Computed values

Within HSE06+D3(BJ), N substituting for S (site 2 of 2) in Al2S2ClBr (Cm) (1 in 12) is found to have a theoretical widest band gap in the vicinity of the Fermi level of 2.909 eV, a theoretical energy gap between occupied and unoccupied states of 1.476 eV, a total spin moment per cell of 1 μ_B and a max. atomic spin moment ms of 0.542 μ_B.
Se_{S}⁰ in a sheet of Pb₃CdSSe₃ (periodic cell with 32 atoms) was studied in HSE06, where its theoretical widest band gap in the vicinity of the Fermi level equals 1.664 eV and its theoretical energy gap between occupied and unoccupied states equals 1.664 eV.
A neutral Cd vacancy in Mg2CdZnSe4 (P3m1) (32-atom cell) was studied in RS-DDH (remark: doubtful: the moment doesn't fit the electron count, so bands are partly filled on this k-mesh), where its theoretical widest band gap in the vicinity of the Fermi level equals 1.897 eV, its theoretical energy gap between occupied and unoccupied states equals 0.000 eV, its total spin moment per cell equals 1 μ_B and its max. atomic spin moment ms equals 0.209 μ_B.
As_{Se} (next to 3 Bi) in Ca₂Bi₂Se₅ (P3̄m1) (5% As-doped) was studied in r2SCAN+D3(BJ) (remark: doubtful: the moment doesn't fit the electron count, so bands are partly filled on this k-mesh), where its theoretical widest band gap in the vicinity of the Fermi level equals 0.829 eV and its theoretical energy gap between occupied and unoccupied states equals 0.000 eV.
Cdᵢ⁰ in MgCd₇S₄Se₄ (P1) (periodic cell with 32 atoms) was studied in B3PW91 (remark: doubtful: the run may have ended in a false, metastable or unconverged electronic or spin state), where its theoretical widest band gap in the vicinity of the Fermi level equals 1.075 eV and its theoretical energy gap between occupied and unoccupied states equals 0.000 eV.
Within HSE06, Mg_{Zn} (site 3 of 3) in CdHg₄Zn₃S₈ (P3m1) (site fraction 1/9) is found to have a theoretical widest band gap in the vicinity of the Fermi level of 1.093 eV and a theoretical energy gap between occupied and unoccupied states of 1.093 eV.
Zn_{Cd}⁰ (6-fold site) in Cd₃ZnSn₂O₈ (Imm2) (periodic cell with 28 atoms) was studied in DD-r2SCANH, where its theoretical widest band gap in the vicinity of the Fermi level equals 2.884 eV and its theoretical energy gap between occupied and unoccupied states equals 2.884 eV.
HfZr₂SnS₈ (P3m1) was studied in LDA, where its theoretical widest band gap in the vicinity of the Fermi level equals 0.787 eV and its theoretical energy gap between occupied and unoccupied states equals 0.787 eV.
Within B3LYP, W substituting for Ti in ramsdellite TiO2 (Pnma) (1 in 8) is found to have a theoretical widest band gap in the vicinity of the Fermi level of 2.684 eV and a total spin moment per cell of 2 μ_B. Experiment gives TiO2 (TiO2(B)) a band gap of 3.0 eV (n-type).
Bi_{Hf} in a sheet of HfZr₂S₆ (site fraction 1/4) was studied in HSE06, where its theoretical widest band gap in the vicinity of the Fermi level equals 2.141 eV and its theoretical energy gap between occupied and unoccupied states equals 0.000 eV.
BaLaF₅ (C2/c) was studied in HSE06, where its theoretical widest band gap in the vicinity of the Fermi level equals 9.254 eV and its theoretical energy gap between occupied and unoccupied states equals 9.254 eV.
Sᵢ⁰ in CrSCl (chromium sulfide chloride) (Pmmn) (periodic cell with 24 atoms) was studied in vdW-DF2, where its theoretical widest band gap in the vicinity of the Fermi level equals 0.446 eV and its theoretical energy gap between occupied and unoccupied states equals 0.446 eV.